formula & symmetry & system & functional & result \\
\hline
D03 CoFe$_3$ & - & - & r2SCAN & bulk modulus B$_0$ 203 GPa \\
Ca7PtGa16Se16S16 & P2 & - & PBEsol & net magnetic moment μ 0.00 μ_B/atom \\
YTaC$_2$ (yttrium tantalum carbide) & Pnma & - & r2SCAN & crystallographic density D$_x$ 8.79 g/cc; energy above the convex hull of competing phases 33 meV atom⁻¹; cohesive energy 7.43 eV per atom; DOS(E$_F$) 0.24 per eV per atom \\
Mn4FeCr7N12 & P4mm & - & r2SCAN & bulk modulus B$_0$ 235 GPa \\
Ga$_2$SiO$_5$(010) slab & Pnnm & - & r2SCAN & ionization energy 7.58 eV \\
lithium niobate-type TiMgO$_3$ & - & - & r²SCAN+U & net magnetic moment μ 0.00 μ_B/atom \\
Hf$_2$S (hafnium sulfide) & P6$_3$/mmc & (0001) surface plane & r²SCAN+rVV10 & E$_{vac}$ − E$_F$ 5.13 eV \\
Bi2Te & P-3m1 & - & r²SCAN+rVV10 & bulk modulus B$_0$ 35 GPa \\
Mn5FeCr6N12 & P4/mmm & - & r2SCAN & crystallographic density D$_x$ 6.20 g/cc; energy above the convex hull of competing phases 27 meV atom⁻¹; cohesive energy 4.80 eV per atom; DOS(E$_F$) 0.18 per eV per atom \\
Fe$_3$CoSi$_4$ (iron cobalt silicide) & R3 & - & r2SCAN & maximum local magnetic moment 1.14 Bohr magnetons; volume magnetization μ$_{0M}$ 0.43 T; magnitude of the spin polarization at the Fermi level 71 %; ferromagnetic stabilization energy relative to the lowest competing magnetic order 29 meV per magnetic atom \\
Ni$_2$GeAs$_2$TeO$_{12}$ & P312 & - & HSE06 & calculated energy band gap 4.16 eV \\
zircon VGdO$_4$ & - & - & HSE06 & calculated energy band gap 4.52 eV \\